crystal	space group	case	theory	remark	result
Si(001)/SiO2/Al2O3 stack	-	Al atom (bonded to 4 O at 1.74 to 1.80 Å; 4.5 Å into the amorphous Al2O3 from the SiO2/Al2O3 interface nearest the channel's lower face) in a stack	PBEsol ΔSCF on HSE06 geometries	atoms' shifts narrowly missed their lab check; one small model of the interface; a final state kept from drawing electrons into an empty level; the frozen core made Al's shifts 12% off in test molecules	ΔEB(Al 2p) referenced to the average line position inside the a-Al2O3 layer -0.41 eV; initial-state Al 2p CLS (vs. a-Al2O3 interior average) -0.42 eV; final-state (relaxation) component of the Al 2p chemical shift referenced to the mean peak position inside the amorphous Al2O3 0.01 eV
α-Al2O3	R-3c	Cl on O's site next to Cl on O's site, charge 0, atom: Al with 4 O at 1.78 to 1.93 Å and 2 Cl at 2.28 to 2.30 Å, 2.3 Å from the defect	PBEsol ΔSCF on r2SCAN geometries	such values missed their lab check, which had only other elements; less sure, as charge may have moved towards the hole	Al 2p binding energy shift with respect to the pristine bulk 0.13 eV
o-HfO2(100)/a-Al2O3 heterostructure	-	Al atom (bonded to 5 O at 1.81 to 1.97 Å; 2.3 Å into the amorphous Al2O3 from the interface) in a stack	HSE06 ΔSCF	atoms' shifts narrowly missed their lab check; one small model of the interface; the frozen core made Al's shifts 12% off in test molecules	ΔEB(Al 2p) referenced to the average line position inside the a-Al2O3 layer 0.56 eV
amorphous Al2O3 on amorphous InGaZn4O7	-	Al atom (bonded to 3 O at 1.72 to 1.77 Å and 1 F at 1.84 Å; bonded to the added F; 0.4 Å into the amorphous InGaZn4O7 from the interface) at an O vacancy with added 2 F (charge 0; 0.9 Å into the amorphous Al2O3 from the interface) in a stack	HSE06 ΔSCF	atoms' shifts narrowly missed their lab check; one small model of the interface; the frozen core made Al's shifts 12% off in test molecules; includes this model's interface dipole	EB − ⟨EB⟩ for Al 2p (average taken inside the amorphous Al2O3 without the defect) 0.67 eV
amorphous Al2O3 sandwiched between TiN(001) electrodes with 5.2 additional O atoms/nm²	-	Al atom (bonded to 4 O at 1.72 to 1.92 Å; 2.7 Å from the defect's centre; 5.3 Å into the amorphous Al2O3 from the electrode's outer plane) at an O vacancy (3.8 Å into the amorphous Al2O3 from the electrode's outer plane) in a stack	r2SCAN ΔSCF	atoms' shifts narrowly missed their lab check; one small model of the interface; the stack has a lower, rebuilt form; the shift's zero is unsure by a few tenths of an eV; the frozen core made Al's shifts 12% off in test molecules	ΔBE(Al 2p) vs. the defect-free a-Al2O3 average at 3–5.5 Å from the metal 0.82 eV
wurtzite AlN	-	antisite Al on the N sublattice, charge +2, atom: Al with 2 N at 2.08 to 2.18 Å and 4 Al at 2.25 to 2.69 Å, part of the defect	HSE06 ΔSCF on r2SCAN geometries	such values missed their lab check, which had only other elements	Al 2p binding energy shift with respect to the pristine bulk 0.38 eV
all-amorphous Al2O3-on-SiO2 stack	-	Al atom (bonded to 1 H at 1.68 Å and 4 O at 1.79 to 1.96 Å; bonded to the added H; 1.6 Å into the amorphous Al2O3 from the interface) at interstitial H (charge -1; 2.2 Å into the amorphous Al2O3 from the interface) in a stack	r2SCAN ΔSCF on HSE06 geometries	atoms' shifts narrowly missed their lab check; one small model of the interface; includes a wider rearrangement of the stack; the frozen core made Al's shifts 12% off in test molecules	EB − ⟨EB⟩ for Al 2p (average taken inside the amorphous Al2O3 without the defect) -0.19 eV
all-amorphous Al2O3-on-InGa3Zn2O8 stack	-	Al atom (bonded to 4 O at 1.81 to 2.23 Å; 1.6 Å from the defect's centre; 3.7 Å into the amorphous Al2O3 from the interface) at an O vacancy (charge 0; 5.2 Å into the amorphous Al2O3 from the interface) in a stack	r2SCAN ΔSCF on HSE06 geometries	atoms' shifts narrowly missed their lab check; one small model of the interface; the frozen core made Al's shifts 12% off in test molecules	EB − ⟨EB⟩ for Al 2p (average taken inside the amorphous Al2O3 without the defect) -0.84 eV
Al2O3/Al0.25Ga0.75N(0001) interface	-	Al atom (bonded to 1 F at 1.69 Å, 2 O at 1.74 to 1.81 Å and 1 N at 1.82 Å; bonded to the added F; 0.7 Å into the amorphous Al2O3 from the interface at the N face (000-1) of Al0.25Ga0.75N) at an O vacancy with added 2 F (charge 0; 1.2 Å into the amorphous Al2O3 from the interface at the N face (000-1) of Al0.25Ga0.75N) in a stack	HSE06 ΔSCF	atoms' shifts narrowly missed their lab check; one small model of the interface; the glass has partly ordered; the frozen core made Al's shifts 12% off in test molecules	EB(Al 2p, with defect) − EB(Al 2p, same atom without defect) 0.40 eV
InGaZnO4	P2/m	Al on Ga's site next to interstitial O, Ga and Zn ordered in rows, charge 0, on the O site with 1 Ga at 1.94 Å and 3 In at 2.21 to 2.23 Å, atom: Al with 5 O at 1.83 to 1.90 Å, part of the defect	HSE06 ΔSCF on r2SCAN geometries	such values missed their lab check, which had only other elements	Al 2p core-level binding energy shift relative to substitutional Al on the Ga site in charge state 0 -0.08 eV
all-amorphous Al2O3-on-InGaZnO4 stack	-	Al atom (bonded to 5 O at 1.79 to 1.93 Å; 5.3 Å into the amorphous Al2O3 from the interface) in a stack	PBEsol ΔSCF on HSE06 geometries	atoms' shifts narrowly missed their lab check; one small model of the interface; the frozen core made Al's shifts 12% off in test molecules	ΔEB(Al 2p) referenced to the average line position inside the a-Al2O3 layer 0.00 eV; initial-state Al 2p CLS (vs. a-Al2O3 interior average) 0.03 eV; final-state (relaxation) component of the Al 2p chemical shift referenced to the mean peak position inside the amorphous Al2O3 -0.03 eV
wurtzite ZnO	P6_3mc	Li substituting for Zn next to Al substituting for Zn, charge 0, atom: Al with 4 O at 1.76 to 1.80 Å, part of the defect	HSE06 ΔSCF on r2SCAN geometries	such values missed their lab check, which had only other elements	Al 2p core-level binding energy shift relative to substitutional Al on the Zn site in charge state +1 -0.55 eV
amorphous Al2O3 on amorphous Si3N4	-	Al atom (bonded to 2 N at 1.79 to 1.85 Å and 3 O at 1.82 to 1.99 Å; 1.3 Å into the amorphous Al2O3 from the interface) in a stack	HSE06 ΔSCF	atoms' shifts narrowly missed their lab check; one small model of the interface; the frozen core made Al's shifts 12% off in test molecules	ΔEB(Al 2p) referenced to the average line position inside the a-Al2O3 layer -0.88 eV
amorphous Al2O3 on SnO(001)	-	Al atom (bonded to 5 O at 1.81 to 2.12 Å; 3.0 Å into the amorphous Al2O3 from the interface) in a stack	r2SCAN ΔSCF on HSE06+D3(BJ) geometries	atoms' shifts narrowly missed their lab check; one small model of the interface; the frozen core made Al's shifts 12% off in test molecules	ΔEB(Al 2p) referenced to the average line position inside the a-Al2O3 layer -0.03 eV
all-amorphous ZrO2-on-Al2O3 stack	-	Al atom (bonded to 1 H at 1.71 Å and 5 O at 1.82 to 1.92 Å; bonded to the added H; 0.1 Å into the amorphous Al2O3 from the interface) at interstitial H (charge -1; 0.3 Å into the amorphous ZrO2 from the interface) in a stack	HSE06 ΔSCF	atoms' shifts narrowly missed their lab check; one small model of the interface; the frozen core made Al's shifts 12% off in test molecules	EB − ⟨EB⟩ for Al 2p (average taken inside the amorphous Al2O3 without the defect) -1.38 eV
hexagonal GaN	-	F in an interstitial position next to Al substituting for Ga, charge -1, atom: Al with 1 F at 1.81 Å and 4 N at 1.95 to 1.97 Å, part of the defect	r2SCAN ΔSCF	such values missed their lab check, which had only other elements	Al 2p core-level binding energy shift relative to substitutional Al on the Ga site in charge state 0 -0.25 eV; initial-state Al 2p binding-energy shift with respect to the Al_Ga defect with charge 0 -0.27 eV; Al 2p XPS shift due to final-state effects (referenced to aluminum substituting for gallium in the 0 charge state) 0.02 eV
ZrHfO4	Pc	O vacancy next to Al substituting for Zr, polar orthorhombic phase, Hf and Zr in alternate (001) planes, charge -1, on the O site with 2 Hf at 2.12 to 2.24 Å and 2 Zr at 2.15 to 2.26 Å, atom: Al with 6 O at 1.90 to 2.13 Å, part of the defect	HSE06 ΔSCF on r2SCAN geometries	such values missed their lab check, which had only other elements	Al 2p core-level binding energy shift relative to substitutional Al on the Hf site in charge state -1 -0.26 eV
Al2O3 on cation-terminated In0.5Ga0.5As(001)	-	Al atom (bonded to 3 O at 1.79 to 1.86 Å and 1 Al at 2.69 Å; 1.6 Å from the defect's centre; 5.4 Å into the amorphous Al2O3 from the interface) at an O vacancy (charge 0; 5.8 Å into the amorphous Al2O3 from the interface) in a stack	r2SCAN ΔSCF on HSE06 geometries	atoms' shifts narrowly missed their lab check; one small model of the interface; the alloy is an ordered stand-in; the frozen core made Al's shifts 12% off in test molecules	EB(Al 2p, with defect) − EB(Al 2p, same atom without defect) -0.90 eV
W(110)/amorphous Al2O3/W(110) with an excess of 6.2 O atoms nm⁻²	-	Al atom (bonded to 4 O at 1.69 to 1.81 Å; 5.4 Å into the amorphous Al2O3 from the electrode's outer plane) in a stack	LAK ΔSCF on r2SCAN geometries	atoms' shifts narrowly missed their lab check; one small model of the interface; the stack has a lower, rebuilt form; the shift's zero is unsure by a few tenths of an eV; the frozen core made Al's shifts 12% off in test molecules	Al 2p BE shift (reference: mean peak position in amorphous Al2O3, 3–5.5 Å from the metal) -0.52 eV
Ga-terminated GaAs(001) capped with Al2O3	-	Al atom (bonded to 6 O at 1.80 to 2.19 Å; 2.0 Å into the amorphous Al2O3 from the interface) in a stack	r2SCAN ΔSCF on HSE06 geometries	atoms' shifts narrowly missed their lab check; one small model of the interface; the frozen core made Al's shifts 12% off in test molecules	ΔEB(Al 2p) referenced to the average line position inside the a-Al2O3 layer -1.00 eV
rhombohedral AlLaO3	R-3c	La vacancy, charge -3, atom: Al with 6 O at 1.86 to 1.94 Å, 3.2 Å from the defect	HSE06 ΔSCF on r2SCAN geometries	such values missed their lab check, which had only other elements	Al 2p binding energy shift with respect to the pristine bulk -0.32 eV
all-amorphous Al2O3-on-In3GaZn2O8 stack	-	Al atom (bonded to 5 O at 1.82 to 2.06 Å; 2.3 Å from the defect's centre; 5.5 Å into the amorphous Al2O3 from the interface) at an O vacancy (charge +2; 4.2 Å into the amorphous Al2O3 from the interface) in a stack	r2SCAN ΔSCF on HSE06 geometries	atoms' shifts narrowly missed their lab check; one small model of the interface; includes a wider rearrangement of the stack; the frozen core made Al's shifts 12% off in test molecules	EB − ⟨EB⟩ for Al 2p (average taken inside the amorphous Al2O3 without the defect) 0.93 eV
Mo(110)/amorphous Al2O3/Mo(110) with an excess of 6.2 O atoms nm⁻²	-	Al atom (bonded to 4 O at 1.77 to 1.79 Å; 3.2 Å into the amorphous Al2O3 from the electrode's outer plane) in a stack	r2SCAN ΔSCF	atoms' shifts narrowly missed their lab check; one small model of the interface; the stack has a lower, rebuilt form; the shift's zero is unsure by a few tenths of an eV; the frozen core made Al's shifts 12% off in test molecules	Al 2p BE shift (reference: mean peak position in amorphous Al2O3, 3–5.5 Å from the metal) 0.10 eV
Pt/a-Al2O3/Pt junction with (111)-oriented electrodes	-	Al atom (bonded to 3 O at 1.80 to 1.86 Å and 2 Pt at 2.45 to 2.83 Å; 2.2 Å into the amorphous Al2O3 from the electrode's outer plane) in a stack	r2SCAN ΔSCF	atoms' shifts narrowly missed their lab check; one small model of the interface; the shift's zero is unsure by a few tenths of an eV; the frozen core made Al's shifts 12% off in test molecules	Al 2p BE shift (reference: mean peak position in amorphous Al2O3, 3–5.5 Å from the metal) -0.33 eV
a-HfO2 between two Ti3AlC(001) contacts	-	Al atom (bonded to 2 O at 1.82 to 1.84 Å and 4 Ti at 2.77 to 2.87 Å; in the electrode's outer plane) in a stack	LAK ΔSCF on r2SCAN geometries	atoms' shifts narrowly missed their lab check; one small model of the interface; the stack's own moments are left out; the frozen core made Al's shifts 12% off in test molecules	Al 2p core-level shift (CLS) with respect to the mean line inside the electrode 0.66 eV
sinoite (Si2N2O)	-	N vacancy next to Al substituting for Si, charge 0, atom: Al with 1 O at 1.67 Å and 2 N at 1.78 Å, part of the defect	PBEsol ΔSCF on r2SCAN geometries	such values missed their lab check, which had only other elements	Al 2p core-level binding energy shift relative to substitutional Al on the Si site in charge state -1 1.62 eV